Calculated properties

## TiCdTeO6 (P312, trigonal), (11-20) surface plane, film thickness 5.2 Å
DFT (r2SCAN) results
ionization potential: 7.9 eV

## HgS (P42/mnm, tetragonal), (001) surface plane, film thickness 12.5 Å
r2SCAN-L results
ionization potential: 5.7 eV
experiment: HgS (phase not stated): ionisation energy = 5.9 eV (photoelectric threshold)

## MgMn2O8, sheet
PBEsol+U results
ionization potential: 8.3 eV

## GaIn4As4Sb (Cm, monoclinic), (010) surface plane, film thickness 4.3 Å
hybrid DFT (HSE06) results
ionization potential: 5.4 eV

## AlIn2NAs2 (P3m1, trigonal), (11-20) surface plane, film thickness 3.9 Å
DFT (r2SCAN) results
ionization potential: 5.6 eV

## WMoSSe3 (P2/m), sheet, 2 layers
rVV10 results
ionization potential: 5.5 eV

## fluorite-type RaF2, (311) surface plane, film thickness 9.5 Å
hybrid DFT (HSE06) results
ionization potential: 7.2 eV

## NaKGe2As2 (P3m1, trigonal), (11-20) surface plane, film thickness 7.6 Å
PBEsol+D3(BJ) results
ionization potential: 3.1 eV

## BeNaP (P4/nmm, tetragonal), (100) surface plane, film thickness 7.5 Å
WC results
ionization potential: 3.6 eV

## Bi2Se3 (P21/m, monoclinic), (100) surface plane, film thickness 7.2 Å
WC results
ionization potential: 5.6 eV

## 3R-Lu2CCl2, sheet, 1L
r2SCAN+D3(BJ) results
ionization potential: 5.8 eV

## Cs4BeP2 (R-3m), (11-20) surface, 14.9 Å film
HLE17 results
ionization potential: 2.6 eV

## Bi2Mg2Ba (I4/mmm, tetragonal), (101) surface plane, film thickness 17.6 Å
DFT (r2SCAN) results
ionization potential: 4.5 eV

## AlIn2NP2 (Imm2, orthorhombic), (010) surface plane, film thickness 3.9 Å
r2SCAN+D3(BJ) results
ionization potential: 4.6 eV

## Sc2S3 (Fddd, orthorhombic), (001) surface plane, film thickness 21.8 Å
hybrid DFT (HSE06) results
ionization potential: 6.1 eV

## RhTeBr (C2/m, monoclinic), sheet, number of layers: 2
r2SCAN+D3(BJ) results
ionization potential: 5.4 eV

## B4CO4 (I-4), (110) surface, 4.0 Å film
HISS results
ionization potential: 9.2 eV

## BiBa2SbO6 (C2/m, monoclinic), (010) surface plane, film thickness 6.0 Å
DFT (PBEsol) results
ionization potential: 5.2 eV

## In2Tl3I5 (C2/m, monoclinic), (110) surface plane, film thickness 9.2 Å
DFT (r2SCAN) results
ionization potential: 5.3 eV

## Rb2PoCl6 (I4/m, tetragonal), (101) surface plane, film thickness 11.9 Å
hybrid DFT (HSE06) results
ionization potential: 7.5 eV

## RbGeSbBr6 (P312, trigonal), (11-20) surface plane, film thickness 7.2 Å
hybrid DFT (HSE06) results
ionization potential: 6.7 eV

## PbIn2HgCl4 (C2/m, monoclinic), (010) surface plane, film thickness 10.8 Å
sX-LDA results
ionization potential: 5.5 eV

## ZnHgBe2S4 (Cm, monoclinic), (010) surface plane, film thickness 9.2 Å
r2SCAN-L results
ionization potential: 5.9 eV

## ZnHg2MgTe4 (R3m, rhombohedral), (11-20) surface plane, film thickness 6.8 Å
vdW-DF-cx results
ionization potential: 5.2 eV